Calculated properties

formula & symmetry & system & theory & remark & result \\
\hline
GeSi5C5Sn & R3 & -1% biaxial strain in the (0001) plane & PET-OMAD-S (machine-learned potential) & - & volume 12.4 Å3/atom \\
Zr2V2WMo & C2/m & - & DFT-PBE & without LO-TO splitting & highest phonon wavenumber at q = 0 (without LO–TO splitting) 312 cm-1 \\
CaMgH$_{4}$ & P2$_{1}$/m, no. 11 & ε$_{biax}$ = -0.75% in the (010) plane & DFT-PBE & - & volume 10.6 Å3/atom \\
W$_{3}$MoS$_{6}$Se$_{2}$ & Imm2, no. 44 & ε$_{biax}$ = -1% in the (010) plane & DFT (LDA) & doubtful & m$_{e}$* 0.50 mₑ \\
Co2FeAl3O8 & R-3m & - & PBE+U & - & volume 10.1 Å3/atom \\
NbVC & P3m1 & +4.5% biaxial strain in the (11-20) plane & DFT-PBEsol & - & lattice parameter a 3.084 Å; lattice constant c 4.930 Å; ρ 6.602 g/cc; average distance from each atom to its closest neighbor 2.077 Å; d$_{min}$(C–first shell) 2.026 Å; longest C–neighbour distance in the first coordination sphere 2.238 Å \\
NiZnInSb & P3m1 & +0.5% biaxial strain in the (0001) plane & WC & - & calculated band gap 0.00 eV \\
ZrSi$_{2}$O$_{6}$ & C222, no. 21 & ε$_{biax}$ = +4.5% in the (001) plane & PBE0@PBE & - & calculated E$_{g}$ (direct) 7.571 eV \\
CuZn$_{2}$O$_{3}$ & P6$_{3}$mc, no. 186 & - & PBE+D3(BJ) & doubtful & density of states within about 0.4 eV of the Fermi energy 0.490 states/eV per atom \\
MnMoN$_{2}$ & P-6m2, no. 187 & at 3 GPa & DFT-PBEsol & - & lattice parameter a 2.808 Å; lattice constant c 10.48 Å; ρ 8.308 g/cc; average distance from each atom to its closest neighbor 2.062 Å \\
Gd$_{3}$InP$_{3}$ & Pnma, no. 62 & - & PBE+U & - & largest local magnetic moment (spin contribution) 6.980 μ_B \\
Ba$_{2}$Hf$_{2}$P$_{3}$Cl$_{3}$ & P-6m2, no. 187 & ε$_{biax}$ = -1.5% in the (0001) plane & PET-OMAD-S (machine-learned potential) & - & volume 23.2 Å3/atom \\